With DFT-r2SCAN, we obtain for Ca2Zr3O8 (P-1) an E_f of -3.6 eV/atom.
With r2SCAN+rVV10, we obtain for AcSBr(0001) surface (#166) an ionization potential of 6.4 eV.
Calculations on SiSe (C2/m) with r2SCAN+rVV10 yield an E_f of -0.3 eV/atom.
With r2SCAN+rVV10, we obtain for NiAuBi3 (#186) a K_0 of 85 GPa.
With DFT-r2SCAN, we obtain for RbAgMgSnO4 (#14) a volume per atom of 14 Å³/atom.
With r2SCAN, harmonic, we obtain for AlAs2O6 (P63) a lowest zone-centre optical mode frequency calculated with r2SCAN (negative if imaginary) of 59 cm⁻¹, a highest Γ-point phonon frequency without LO-TO splitting (r2SCAN) of 1015 cm⁻¹, a lowest cell-doubling phonon frequency (r2SCAN, negative if imaginary) of 54 cm⁻¹, a r2SCAN most negative phonon frequency (0 if no imaginary modes) of 0 cm⁻¹, a highest r2SCAN phonon frequency of 1034 cm⁻¹ and a first moment of the normalized r2SCAN phonon density of states of 441 cm⁻¹.
Calculations on Li6MgTe4(101) surface (#115) with DFT-r2SCAN yield an E_surf of 0.4 J/m2.
With DFT-PBEsol, we obtain for ordered Cs0.5Rb0.5Sc3Hf2N6 (#10) a total magnetic moment per atom of 0.0 μB/atom.
With r2SCAN+rVV10, we obtain for Zn3PbSn2P6 (Fdd2) a computed minimum direct energy gap of 0.77 eV.
With DFT-r2SCAN, we obtain for Ti2FeRh (#225) a total magnetic moment per atom of 0.2 μB/atom.
Calculations on La10Al2N5 (#123) with DFT-PBEsol yield a rigidity modulus of 46 GPa and a Young's modulus of 115 GPa.
With DFT-r2SCAN, we obtain for UTaC2 (Pnma) a rigidity modulus of 156 GPa and a Young's modulus of 380 GPa.